Calculated properties

## AuAgO₂ (Cmcm, No. 63)
HSE06 results
theoretical energy band gap: 1.6 eV